{"formula": "Zr₈C₅N₃", "sg": "R-3m", "xc": "r2SCAN", "color coordinate L*": 57, "redness (a*)": 0.00, "CIE b*": -13, "chroma in the CIE L*a*b* colour space": 13}
{"formula": "ZnIr₃", "sg": "Imm2", "xc": "r2SCAN", "color coordinate L*": 83, "redness (a*)": 2, "CIE b*": 1, "chroma in the CIE L*a*b* colour space": 2}
{"formula": "In₅AgRh₄", "sg": "P4/mmm", "xc": "r2SCAN", "color coordinate L*": 76, "redness (a*)": 1, "CIE b*": 3, "chroma in the CIE L*a*b* colour space": 4}
{"formula": "Y5Au4Zn", "sg": "P4/mmm", "xc": "r2SCAN", "color coordinate L*": 71, "redness (a*)": 1, "CIE b*": 8, "chroma in the CIE L*a*b* colour space": 8}
{"formula": "ScRhIrSi2", "sg": "I-4m2", "xc": "r2SCAN", "color coordinate L*": 77, "redness (a*)": -4, "CIE b*": 8, "chroma in the CIE L*a*b* colour space": 9}
{"formula": "In₅LaSr₄", "sg": "P4/mmm", "xc": "r2SCAN", "color coordinate L*": 82, "redness (a*)": 4, "CIE b*": 0.00, "chroma in the CIE L*a*b* colour space": 4}
{"formula": "SnInMg₆", "sg": "P4/mmm", "xc": "r2SCAN", "color coordinate L*": 91, "redness (a*)": 0.00, "CIE b*": 0.00, "chroma in the CIE L*a*b* colour space": 0.00}
{"formula": "Al₆AuNiY₂", "sg": "P4mm", "xc": "r2SCAN", "color coordinate L*": 80, "redness (a*)": -1, "CIE b*": 2, "chroma in the CIE L*a*b* colour space": 2}
{"formula": "Al₂IrMg", "sg": "Cmcm", "xc": "r2SCAN", "color coordinate L*": 82, "redness (a*)": 0.00, "CIE b*": 12, "chroma in the CIE L*a*b* colour space": 12}
{"formula": "CaAgBi", "sg": "P-62m", "xc": "r²SCAN+rVV10", "color coordinate L*": 77, "redness (a*)": -4, "CIE b*": 1, "chroma in the CIE L*a*b* colour space": 4}
{"formula": "Co₂Ti₅", "sg": "C2/c", "xc": "r2SCAN", "color coordinate L*": 78, "redness (a*)": 2, "CIE b*": -2, "chroma in the CIE L*a*b* colour space": 3}
{"formula": "AgPdLa₂", "sg": "P2₁/m", "xc": "r2SCAN", "color coordinate L*": 74, "redness (a*)": 2, "CIE b*": 5, "chroma in the CIE L*a*b* colour space": 5}